Calculations on Pb2RuZrO6 [I4/m] with SevenNet-0 (machine-learned potential) yield a formation energy of -1.70 eV/atom.

Calculations on Ti3Mo3C2O4 [P-3m1] with vdW-DF-C09 (remark: doubtful: it includes the strain energy of another functional's geometry) yield a formation energy of -1.19 eV/atom.